Simulation summary

## the aqueous oxidation of the Ge-Si bond of Ge(SiH3)(OH)2-SiH3 (a cluster model of SiGe) by H2O2 with NH3, 3 further explicit waters, etchant at 1 mol/L, its parts already together, multistep oxidation
ωB97M-V/SMD//B3LYP-D4 results
remark: this method missed its lab check; ωB97M-V's barriers for Ge and SiGe are far above those from measured etch rates
effective activation Gibbs energy at 25 °C (maximum rise above the lowest preceding minimum, reactants included): 47.9 kJ/mol
log10(k_Eyring/s⁻¹) per bond at 25 °C with 1 mol/L pre-associated etchant: 4.4

## cleavage of the Si–Si bond in the Si cluster model Si(SiH₃)(OH)₂-SiH₃ by HF in water, 1 extra explicit water, etchant concentration 1 mol dm⁻³, secondary associative pathway (the lowest path found is another)
LC-ωPBE-D3(BJ)/SMD//B3LYP-D4 results
remark: this method missed its lab check
effective activation Gibbs energy at 25 °C (maximum rise above the lowest preceding minimum, reactants included): 115.7 kJ/mol

## Si–O bond cleavage by aqueous H₂F₃⁻ in the low-k organosilicate cluster model Si(OSiH₃)(CH₃)₂-OSiH₃, 3 additional explicit waters, etchant concentration 1 mol/L, associative mechanism, alternative to the lowest-energy path located
PBE0-D3(BJ)/SMD//B3LYP-D4 results
remark: this method missed its lab check
effective activation Gibbs energy at 25 °C (maximum rise above the lowest preceding minimum, reactants included): 83.7 kJ/mol

## the aqueous cleavage of the Si-O bond of Si(CH3)(OH)2-OSiH3 (a cluster model of a low-k organosilicate) by HF2⁻, 2 further explicit waters, etchant at 1 mol/L, associative path
ωB97M-V/SMD//B3LYP-D4 results
remark: this method missed its lab check
effective activation Gibbs energy at 25 °C (maximum rise above the lowest preceding minimum, reactants included): 54.7 kJ/mol
per-bond log10 TST rate (rate in s⁻¹) for 1 M etchant at T = 25 °C: 3.2
dilute-limit log k at 25 °C (k = second-order Eyring rate constant per bond in M⁻¹ s⁻¹): 3.2

## aqueous-phase rupture of the Zr–N linkage in ZrF₃-NHZr(OH)₃, a molecular model of surface-oxidised zirconium nitride, by HF together with H₃O⁺, reactants plus 3 explicit H2O, preformed etchant complex conc. 1 M, incoming group attaches to the metal first
ωB97M-V/C-PCM//B3LYP-D4 results
remark: this method missed its lab check; the metal has fewer neighbors than in many solids, so may react far more easily than its film; the metal may hold too few waters; ωB97M-V's barriers on metals are below measured ones; forms with a further bridge, which can be much lower, were left out
effective activation Gibbs energy at 25 °C (maximum rise above the lowest preceding minimum, reactants included): 38.2 kJ/mol
log10(k_Eyring/s⁻¹) per bond at 25 °C with 1 mol/L pre-associated etchant: 6.1

## aqueous-phase reaction SiH₂(OH)-Si(SiH₃)₂GeH₃ + HF₂⁻ (Si–Si cleavage, SiGe cluster model), 3 additional explicit water molecules, 1 M etchant, associative mechanism
ωB97M-V/SMD//B3LYP-D4 results
remark: this method missed its lab check; rough, as its top isn't a saddle
effective activation Gibbs energy at 25 °C (maximum rise above the lowest preceding minimum, reactants included): 54.4 kJ/mol
per-bond log10 TST rate (rate in s⁻¹) for 1 M etchant at T = 25 °C: 3.3
dilute-limit log k at 25 °C (k = second-order Eyring rate constant per bond in M⁻¹ s⁻¹): 3.3

## the aqueous cleavage of the In-P bond of In(OH)2(H2O)-PH2 (a cluster model of InP) by OH⁻, 1 further explicit water, etchant at 1 mol/L, hydrolysis
ωB97M-V/SMD//B3LYP-D4 results
remark: this method missed its lab check; the metal has fewer neighbors than in many solids, so may react far more easily than its film; the metal may hold too few waters; with so few waters the barrier may be far off; ωB97M-V's barriers on metals are below measured ones
effective activation Gibbs energy at 25 °C (maximum rise above the lowest preceding minimum, reactants included): 104.4 kJ/mol
per-bond log10 TST rate (rate in s⁻¹) for 1 M etchant at T = 25 °C: -5.5

## aqueous-phase Si-N cleavage by HF + HCl in Si(NH₂)(OH)₂-N(SiH₃)₂ (SiN cluster model), associative reaction path, 1 M etchant as a preformed complex, 3 added explicit waters
r2SCAN-D4/SMD//B3LYP-D4 results
remark: this method missed its lab check; probably overstates the barrier, as another protonated group would leave first; ωB97M-V's Si-N barriers are far below those from measured etch rates
effective activation Gibbs energy at 25 °C (maximum rise above the lowest preceding minimum, reactants included): 19.3 kJ/mol
log10(k_Eyring/s⁻¹) per bond at 25 °C with 1 mol/L pre-associated etchant: 9.4

## Si-Si oxidation in the Si(SiH₃)(OH)₂-SiH₃ silicon cluster model by Cl₂(aq), single-step oxidation in 1 M etchant, 3 extra water molecules treated explicitly
LC-ωPBE-D3(BJ)/SMD//B3LYP-D4 results
remark: this method missed its lab check
effective activation Gibbs energy at 25 °C (maximum rise above the lowest preceding minimum, reactants included): 79.5 kJ/mol
per-bond log10 TST rate (rate in s⁻¹) for 1 M etchant at T = 25 °C: -1.1

## aqueous cleavage of the Ge-Ge bond of GeH3-GeH3 (a cluster model of germanium) by water (helped by NH3), direct mechanism with no adduct intermediate, 3 additional explicit waters, etchant concentration 1 mol/L
ωB97M-V/SMD//B3LYP-D4 results
remark: this method missed its lab check; ωB97M-V's barriers for Ge and SiGe are far above those from measured etch rates
effective activation Gibbs energy at 25 °C (maximum rise above the lowest preceding minimum, reactants included): 139.0 kJ/mol
per-bond log10 TST rate (rate in s⁻¹) for 1 M etchant at T = 25 °C: -11.6
dilute-limit log k at 25 °C (k = second-order Eyring rate constant per bond in M⁻¹ s⁻¹): -11.6

## aqueous-phase hydrolysis of the Si-C linkage by H₃O⁺ in the Si(OH)₃-CH₃ cluster representing a low-κ organosilicate dielectric, no further explicit solvent waters, etchant at 1 M, direct pathway, no adduct
ωB97M-V/SMD//B3LYP-D4 results
remark: this method missed its lab check; a structure keeps a stray imaginary mode; with so few waters the barrier may be far off
effective activation Gibbs energy at 25 °C (maximum rise above the lowest preceding minimum, reactants included): 128.9 kJ/mol
per-bond log10 TST rate (rate in s⁻¹) for 1 M etchant at T = 25 °C: -9.8
dilute-limit log k at 25 °C (k = second-order Eyring rate constant per bond in M⁻¹ s⁻¹): -8.8

## HF-mediated In–N bond scission in the InN model cluster InF₂(H₂O)-NHIn(OH)₂(H₂O) in water, 3 extra explicit H2O, [etchant] = 1 M, incoming ligand coordinates to the metal first
PBE0-D3(BJ)/SMD//B3LYP-D4 results
remark: this method missed its lab check; the metal has fewer neighbors than in many solids, so may react far more easily than its film; the metal may hold too few waters; ωB97M-V's barriers on metals are below measured ones; forms with a further bridge, which can be much lower, were left out
effective activation Gibbs energy at 25 °C (maximum rise above the lowest preceding minimum, reactants included): 70.6 kJ/mol
per-bond log10 TST rate (rate in s⁻¹) for 1 M etchant at T = 25 °C: 0.4

## aqueous oxidation of the Si-Si bond of SiH(OSiH3)(SiH3)-SiH3 (a cluster model of silicon's native oxide) by H2O2 with F⁻, nonconcerted oxidation, 3 additional explicit H₂O, 1 M preformed etchant complex
r2SCAN-D4/SMD//B3LYP-D4 results
remark: this method missed its lab check
effective activation Gibbs energy at 25 °C (maximum rise above the lowest preceding minimum, reactants included): 44.4 kJ/mol
log10(k_Eyring/s⁻¹) per bond at 25 °C with 1 mol/L pre-associated etchant: 5.0

## the aqueous cleavage of the Si-O bond of Si(OSiH3)3-OSiH3 (a cluster model of SiO2) by HO2⁻ (keeping its O-O bond), 3 further explicit waters, etchant at 1 mol/L, associative path
r2SCAN-D4/SMD//B3LYP-D4 results
remark: this method missed its lab check
effective activation Gibbs energy at 25 °C (maximum rise above the lowest preceding minimum, reactants included): 52.2 kJ/mol
per-bond log10 TST rate (rate in s⁻¹) for 1 M etchant at T = 25 °C: 3.7

## wet-etch reaction in which liquid water breaks the Si-Si bond of silicon modeled as a SiH₂(SiH₃)-SiH₃ cluster, no further explicit solvent waters, etchant at 1 M, direct pathway, no adduct
PBE0-D3(BJ)/SMD//B3LYP-D4 results
remark: this method missed its lab check
effective activation Gibbs energy at 25 °C (maximum rise above the lowest preceding minimum, reactants included): 176.7 kJ/mol
log₁₀(k_TST/s⁻¹) per bond (pure H₂O, 25 °C): -18.2

## HCl-mediated Ge–Se bond scission in the GeSe model cluster GeH₂(OH)-SeGeH₃ in water, 3 more explicit waters, c(etchant) = 1 mol/L, etchant preassembled, direct reaction with no adduct, alternative to the lowest route found
PBE0-D3(BJ)/SMD//B3LYP-D4 results
remark: this method missed its lab check; the vibrations don't confirm a saddle
effective activation Gibbs energy at 25 °C (maximum rise above the lowest preceding minimum, reactants included): 56.2 kJ/mol

## H₃PO₄-mediated Al–N bond scission in the AlN model cluster Al(OH)₂(H₂O)-NH₂ in water, 3 extra explicit H2O, [etchant] = 1 M, incoming ligand coordinates to the metal first
ωB97M-V/SMD//B3LYP-D4 results
remark: this method missed its lab check; the metal has fewer neighbors than in many solids, so may react far more easily than its film; the metal may hold too few waters; ωB97M-V's barriers on metals are below measured ones
effective activation Gibbs energy at 25 °C (maximum rise above the lowest preceding minimum, reactants included): 43.4 kJ/mol
per-bond log10 TST rate (rate in s⁻¹) for 1 M etchant at T = 25 °C: 5.2

## aqueous reaction Si(OH)₃-NHSi(NH₂)₃ + OH⁻ (Si–N scission, SiN_x cluster model), 3 additional explicit waters, etchant concentration 1 mol/L, associative mechanism, alternative to the lowest-energy path located
r2SCAN-D4/SMD//B3LYP-D4 results
remark: this method missed its lab check; ωB97M-V's Si-N barriers are far below those from measured etch rates
effective activation Gibbs energy at 25 °C (maximum rise above the lowest preceding minimum, reactants included): 47.5 kJ/mol

## Si–N bond cleavage in Si(CH₂SiH₃)(OH)₂-NHSiH₃ (a cluster model of SiCN) by H₃PO₄ together with H₃O⁺ in aqueous solution, associative reaction path, 1 M etchant as a preformed complex, 3 added explicit waters
ωB97M-V/SMD//B3LYP-D4 results
remark: this method missed its lab check; ωB97M-V's Si-N barriers are far below those from measured etch rates
effective activation Gibbs energy at 25 °C (maximum rise above the lowest preceding minimum, reactants included): 43.8 kJ/mol
log10(k_Eyring/s⁻¹) per bond at 25 °C with 1 mol/L pre-associated etchant: 5.1

## HF₂⁻-mediated cleavage of the Si–N bond in the Si-rich SiN_x cluster Si(SiH₃)₂(NH₂)–NHSiH₃ in aqueous solution, 3 additional explicit waters, etchant concentration 1 mol/L, associative mechanism, alternative to the lowest-energy path located
ωB97M-V/SMD//B3LYP-D4 results
remark: this method missed its lab check; ωB97M-V's Si-N barriers are far below those from measured etch rates
effective activation Gibbs energy at 25 °C (maximum rise above the lowest preceding minimum, reactants included): 52.6 kJ/mol

## H₃PO₄-mediated Ge–Si bond hydrolysis in GeH(SiH₃)(OH)–SiH₃ (SiGe cluster model) in water, direct mechanism with no adduct intermediate, 3 additional explicit waters, etchant concentration 1 mol/L
LC-ωPBE-D3(BJ)/SMD//B3LYP-D4 results
remark: this method missed its lab check; ωB97M-V's barriers for Ge and SiGe are far above those from measured etch rates
effective activation Gibbs energy at 25 °C (maximum rise above the lowest preceding minimum, reactants included): 177.3 kJ/mol
per-bond log10 TST rate (rate in s⁻¹) for 1 M etchant at T = 25 °C: -18.3

## the aqueous oxidation of the Al-As bond of Al(OH)2(H2O)-AsH2 (a cluster model of AlAs) by H2O2, 3 further explicit waters, etchant at 1 mol/L, multistep oxidation
PBE0-D3(BJ)/SMD//B3LYP-D4 results
remark: this method missed its lab check; the metal has fewer neighbors than in many solids, so may react far more easily than its film; the metal may hold too few waters; ωB97M-V's barriers on metals are below measured ones
effective activation Gibbs energy at 25 °C (maximum rise above the lowest preceding minimum, reactants included): 49.5 kJ/mol
per-bond log10 TST rate (rate in s⁻¹) for 1 M etchant at T = 25 °C: 4.1

## aqueous-phase Si-N cleavage by HF + HCl in Si(NH₂)F₂-NHSiH₃ (SiN cluster model), associative reaction path, 1 M etchant as a preformed complex, 3 added explicit waters
ωB97M-V/SMD//B3LYP-D4 results
remark: this method missed its lab check; probably overstates the barrier, as another protonated group would leave first; ωB97M-V's Si-N barriers are far below those from measured etch rates
effective activation Gibbs energy at 25 °C (maximum rise above the lowest preceding minimum, reactants included): 61.1 kJ/mol
log10(k_Eyring/s⁻¹) per bond at 25 °C with 1 mol/L pre-associated etchant: 2.1

## wet etching of the Si-O bond of Si(OH)₃-OAl(OH)₃⁻ by OH⁻ (cluster model of a silicate of Al), 3 additional explicit water molecules, 1 M etchant, associative mechanism
LC-ωPBE-D3(BJ)/SMD//B3LYP-D4 results
remark: this method missed its lab check; continuum solvation is poor at so high a charge; the metal has fewer neighbors than in many solids, so may react far more easily than its film; the metal may hold too few waters; forms with a further bridge, which can be much lower, were left out
effective activation Gibbs energy at 25 °C (maximum rise above the lowest preceding minimum, reactants included): 73.3 kJ/mol
per-bond log10 TST rate (rate in s⁻¹) for 1 M etchant at T = 25 °C: -0.1